Calculated properties

Q: What does hybrid DFT (HSE06) give for Rb4Se3S [P3m1, trigonal]?
A: The theoretical min. direct gap is 2.152 eV.